Computed values

Calculations on the gas-phase dissociative ionization e⁻ + GeH2(NMe3) → GeH2 + NMe3⁺ + 2 e⁻ with B2GP-PLYP-D3(BJ)//ωB97X-D3(BJ) (remark: not checked against measurements) yield a thermochemical threshold Eth(0 K) of 8.96 eV.